[r2SCAN+U] NiCdF₄ (P4̄2₁m): formation energy = -2.37 eV atom⁻¹
[HSE] NiCrO₅As (C2/c): formation energy = -1.68 eV atom⁻¹
[r²SCAN] Cu2CoSiS4 (I-42m): formation energy = -0.56 eV atom⁻¹
[GGA-PBE] cubic ZrMnF₆ (Fm3̄m): formation energy = -3.24 eV atom⁻¹
[r2SCAN+rVV10] TiNaF₅ (P2₁/m): formation energy = -3.49 eV atom⁻¹
[r²SCAN] ReCo2Be20 (Fd-3m): formation energy = -0.13 eV atom⁻¹
[r²SCAN] LaAu2GaSi (I4mm): formation energy = -0.72 eV atom⁻¹
[r2SCAN+rVV10] Pb₅PdRb₂ (Cmcm): formation energy = -0.23 eV atom⁻¹
[r²SCAN] Zn₄CsSb₃ (P4/mmm): formation energy = -0.24 eV atom⁻¹
[GGA-PBE] PbCs (C2/c): formation energy = -0.25 eV atom⁻¹
[rev-vdW-DF2] OsNCl3 (P42nm): formation energy = -0.29 eV atom⁻¹
[r2SCAN+U] Na5Fe4(O2)(PO4)5 (C2): formation energy = -2.18 eV atom⁻¹
[r2SCAN+rVV10] Br₂O₃ (P1): formation energy = 0.30 eV atom⁻¹
[r2SCAN+U] Mn₂CuF₆ (P2/c): formation energy = -2.55 eV atom⁻¹
[r²SCAN] MgSr₂H₆ (P3̄m1): formation energy = -0.54 eV atom⁻¹
[r2SCAN+rVV10] BiAuBr6 (P42/m): formation energy = -0.44 eV atom⁻¹
[HSE] Dion–Jacobson Nb₃Sr₂RbO₁₀: formation energy = -2.89 eV atom⁻¹
[r²SCAN] ReMnRa₂O₆ (P3̄m1): formation energy = -2.36 eV atom⁻¹
[HSE] KCaCO₃F (P6̄m2): formation energy = -2.52 eV atom⁻¹
[GGA-PBE] SnCoZr (P6̄2m): formation energy = -0.47 eV atom⁻¹
[r2SCAN+rVV10] MnPS₃ (C2/m): formation energy = -0.67 eV atom⁻¹
[r2SCAN+rVV10] PtTl₂S₂ (Pnma): formation energy = -0.43 eV atom⁻¹
[r²SCAN] Zn₂N₂H₂ (C2): formation energy = -0.14 eV atom⁻¹
[r2SCAN+rVV10] Ni₂SeBr₂ (P6₃/mmc): formation energy = -0.56 eV atom⁻¹